Computed values

compound & symmetry & system & theory & remark & result \\
\hline
amorphous InGaZnO4 (cooled at 3 K/ps) & - & H atom (of a hydroxyl; nearest O at 0.990 and 1.84 Å; its O has Zn at 2.02 Å (which has 4 O), In at 2.17 Å (5 O), In at 2.32 Å (5 O)) at interstitial H (charge -1; as a hydroxyl; nearest metals In at 2.5 Å, Zn at 2.6 Å, In at 2.6 Å, Ga at 2.8 Å and Zn at 2.8 Å) & LAK on r2SCAN geometries & such values missed their lab check, which had only other elements; a learned potential made the glass; it may ionize in a larger cell; metals trap two of the electrons, and in HSE06 such forms are almost never as stable as charge +1 & nuclear quadrupole coupling constant C_Q of ²H 0.219 MHz; EFG asymmetry parameter η 0.05 \\
a 3-atom W cluster on α-cristobalite SiO2(101) with 4.9 single silanols per nm² & - & lowest flat-lying form & r2SCAN+rVV10 & may include a change of the surface itself; the flat form isn't level & closest W···W contact within the cluster 2.25 Å; closest contact with a surface O atom 2.37 Å; total Bader charge of the cluster 0.23 e; μ_spin(cluster), Hirshfeld 0.1 Bohr magnetons; energy to detach the cluster from the support with its shape held frozen (positive if bound) 1.71 eV \\
Mo(NH₃)* → Mo(NH₂)* + H* on the Mo/N-terminated β-Mo₂N(001) surface & - & - & r2SCAN+rVV10//rev-vdW-DF2 & this method puts whole depositions too far uphill & ΔrE for separately adsorbed species -0.69 eV \\
dissociative electron attachment to gas-phase ScH₂(OH) yielding H⁻ and ScH(OH) & - & - & ωB97M-V//ωB97X-D3(BJ) & not checked against measurements & thermochemical onset at 0 K 2.33 eV \\
amorphous In-Ga oxide (In:Ga = 1:1) & - & Ga atom (neighbours O at 1.81, 1.83 and 1.83 Å; nearest metal Ga at 2.73 Å; 1.77 Å from the defect) at an O vacancy (charge +1; the missing O was bonded to 1 In and 2 Ga; nearest metals Ga at 1.7 Å, Ga at 1.8 Å, In at 2.5 Å, In at 3.5 Å and In at 3.8 Å) & LAK on r2SCAN geometries & a learned potential made the glass; this form is never the stable one in HSE06 & local s spin magnetization inside the PAW sphere 0.028 electrons; l = 1 projected spin population in the atom's PAW augmentation sphere 0.065 electrons; on-site d spin population (PAW sphere) 0.017 electrons \\
gas-phase electron-impact dissociative ionization HfClBr₃ + e⁻ → Br⁺ + HfClBr₂ + 2e⁻ & - & - & r2SCAN-D4//ωB97X-D3(BJ) & not checked against measurements & thermochemical onset at 0 K 16.38 eV \\
(111) face of silicon whose topmost atoms each carry a single fluorine atom & - & Cl atom (in Cl3Hf; bonded to Hf; one of 3 alike) of reacted HfCl4 (split into Cl3FHf (with F from the slab, on F) and Cl (on Si)), coverage 0.87 per nm² & HSE06 ΔSCF on r2SCAN+rVV10 geometries & its lab check passed, but had no case like this; an idealized termination; other products may be lower & Cl 2p3/2 BE (vs. E_vac of the adsorbate-free surface, one-point calibration to experiment) 205.18 eV \\
pristine W(110) & - & reaction [C2H5S]* + HfCl4 → Cl* + [C2H5S]HfCl3 at a full inhibitor layer of diethyl disulfide (bound by Et2S2 → 2 C2H5S*; 2.7 per nm²), 1.48 nm² cell & rev-vdW-DF2//r2SCAN+rVV10 & not checked against measurements; from a constrained structure, not a true saddle & apparent activation energy relative to the separated reactants 0.21 eV; surface reaction barrier starting from the adsorbed state 0.64 eV \\
Cu & Fm-3m & adsorbed atomic S on the (111) surface, unreconstructed, with the B step (close-packed, with a triangular microfacet), on the vicinal (332) surface with terraces 11.7 Å wide, one S per 7.6 Å of step, with S in the terrace's middle, in an fcc hollow, bonded to 3 Cu of the terrace & DFT (PBEsol) & - & perpendicular distance d⊥ above the bulk-terminated terrace 1.58 Å; minimum S-Cu distance 2.19 Å \\
Al & Fm3̄m & decohesion at a (111) layer of cobalt atoms substituting for aluminum, 3.63 Co per nm² or 1 per 4 primitive cells of the plane, neutral cell, cut between atomic planes 2.30 Å apart & r2SCAN+rVV10 on r2SCAN geometries & not checked against measurements & change in unrelaxed cleavage energy per Co atom with respect to the pristine crystal 0.49 eV; rigid-block cohesive strength estimated at the separation of maximum traction in r2SCAN 16.4 GPa; peak traction change Δσ_max/σ_max,0 relative to the pure crystal (estimated at the r²SCAN peak opening) 16.9 % \\
amorphous 5:1:3 indium-gallium-zinc oxide & - & In atom (bonded to 6 O; 3.02 Å from the defect) at interstitial H (charge +1; as a hydroxyl; nearest metals In at 2.5 Å, In at 2.5 Å, In at 3.0 Å, In at 3.0 Å and In at 3.0 Å) & DFT (r2SCAN) & such values missed their lab check, which had only other elements; a learned potential made the glass & ¹¹⁵In quadrupole coupling C_Q (eQV_zz/h) -138 MHz; EFG asymmetry parameter η 0.58 \\
the gas-phase reaction HfCl4(thf) → HfCl4 + THF & - & thf: tetrahydrofuran & PBE0-D3(BJ) & - & d_reactant(Hf-O), leaving ligand 2.288 Å; summed Wiberg-Mayer bond order to the departing ligand 0.31; relaxed force constant (1/compliance constant) of the scissile bond 85 N/m; net charge on the dissociating ligand in the undissociated reactant from Bader analysis 0.06 e; unrelaxed electronic dissociation energy 132 kJ/mol \\
bare Co(0001) surface & - & reacted N2O (split into N2 (on Co) and O (on Co)), coverage 1.19 per nm² & r2SCAN on r2SCAN+rVV10 geometries & other products may be lower & post-adsorption work function φ 5.15 eV \\
amorphous In-Zn oxide (In:Zn = 5:1) & - & O atom (bonded to 2 In and 1 Zn; 2.72 Å from the defect) at an O vacancy (charge +2; the missing O was bonded to 1 In and 2 Zn; nearest metals In at 2.4 Å, Zn at 2.4 Å, Zn at 2.7 Å, In at 3.6 Å and In at 3.7 Å) & LAK on r2SCAN geometries & such values missed their lab check; a learned potential made the glass & ¹⁷O NMR quadrupolar coupling parameter C_Q 4.38 MHz \\
Ru(0001) with one fcc-bound H atom per top-layer Ru atom & - & C atom (in CHF2; bonded to H and 2 F, and to Ru of the surface) of reacted CF2 (turned into CHF2 (with H from the slab, on Ru)), coverage 0.99 per nm² & r2SCAN+rVV10 & other products may be lower & bond length d(C-H) 1.09 Å; smallest bonded C–F distance 1.36 Å; length of the longest carbon–fluorine bond 1.40 Å; C–Ru bond length to the surface 2.13 Å; height above the topmost non-hydrogen atom of the adsorbate-free surface 2.2 Å \\
reaction Si(SiH₃)₂(OH)-SiH₃ + HF₂⁻ (Si-Si cleavage, aqueous, Si cluster model) & - & 6 further explicit waters, etchant at 1 mol/L, associative path & ωB97M-V/SMD//B3LYP-D4 & this method missed its lab check & Gibbs free energy of the reactant complex relative to the separated reactants at 25 °C 22.0 kJ/mol; ΔG‡(TS1) vs. separated reactants (Si–F formation, 25 °C) 62.8 kJ/mol; ΔG(INT) vs. separated reactants (adduct, 25 °C) 50.7 kJ/mol; ΔG(TS2) vs. separated reactants (Si-Si breaks, H transfer, 25 °C) 84.8 kJ/mol; Gibbs free energy of the product complex relative to the separated reactants at 25 °C -91.5 kJ/mol \\